DFT results

crystal; symmetry; theory; result
FeNi4; I4/m; PBEsol; "current-weighted electron mean free path at 300 K 67 nm; current polarization (j_maj − j_min)/(j_maj + j_min) 96 %"
SmCo2In; Pmma; PBEsol; "current-weighted electron mean free path at 300 K 1.4 nm; unsigned degree of spin polarization of the electric current 0.0 %"
orthorhombic Mn₂CoSn₃; Cmmm, no. 65; PBEsol; "current-weighted electron mean free path at 300 K 14 nm; current polarization (j_maj − j_min)/(j_maj + j_min) 77 %"
tetragonal MgCrPd₆; P4/mmm, no. 123; PBEsol; "current-weighted electron mean free path at 300 K 5.8 nm; unsigned degree of spin polarization of the electric current 0.0 %"
tetragonal Fe₅Ir; P4/mmm, no. 123; PBEsol; "current-weighted electron mean free path at 300 K 5.8 nm; current polarization (j_maj − j_min)/(j_maj + j_min) 64 %"
tetragonal CaMn₂Ge₂; I4/mmm, no. 139; PBEsol; "current-weighted electron mean free path at 300 K 3.5 nm; unsigned degree of spin polarization of the electric current 0.0 %"
orthorhombic LaMnSi₂; Cmcm, no. 63; PBEsol; "current-weighted electron mean free path at 300 K 1.4 nm; unsigned degree of spin polarization of the electric current 0.0 %"
Heusler Rh2MnSn; Fm-3m; PBEsol; "current-weighted electron mean free path at 300 K 13 nm; current polarization (j_maj − j_min)/(j_maj + j_min) 50 %"